First-principles data

Sc2N, (001) slab, approx. thickness 7 Å, Al instead of the outermost Sc | HSE06 | electronic DOS in a window of about ±0.2 eV centered on the Fermi energy: 0.176 states/eV per atom
V (space group Im-3m), (10-10) surface, 11.1 Å film | rev-vdW-DF2 | electronic DOS in a window of about ±0.2 eV centered on the Fermi energy: 1.706 states/eV per atom
HfMnIrRh (space group F-43m) | r2SCAN | electronic DOS in a window of about ±0.2 eV centered on the Fermi energy: 0.306 states/eV per atom | mean carrier speed at the Fermi energy: 4.117 10⁵ m/s | spin polarization around the Fermi energy: 26.70 % | largest atomic spin magnetic moment: 3.945 Bohr magnetons
Sc6MnAs2, (10-10) slab, roughly 12 angstroms thick, using the ordered phase's crystallographic axes, outermost scandium atoms replaced by hafnium | HSE03 | electronic DOS in a window of about ±0.2 eV centered on the Fermi energy: 0.425 states/eV per atom | spin polarization around the Fermi energy: -8.86 % | largest atomic spin magnetic moment: 3.287 Bohr magnetons
Ti2Ru3Ga (space group P-3m1), (10-10) surface, 11.1 Å film | MS-B86bl | electronic DOS in a window of about ±0.2 eV centered on the Fermi energy: 0.450 states/eV per atom
(11-20)-oriented Ti4InSbN2 surface (space group P-6m2), 7.9-Å-thick slab | r2SCAN | electronic DOS in a window of about ±0.2 eV centered on the Fermi energy: 0.593 states/eV per atom
HfAgZn, (100) slab, roughly 8 angstroms thick, using the ordered phase's crystallographic axes, outermost silver atoms replaced by palladium | r2SCAN | electronic DOS in a window of about ±0.2 eV centered on the Fermi energy: 0.671 states/eV per atom
V5Mo2, (100) slab, ≈9-Å-thick layer, film plane {332} in the underlying cubic frame, outermost V exchanged for Ta | HSE06 | electronic DOS in a window of about ±0.2 eV centered on the Fermi energy: 0.577 states/eV per atom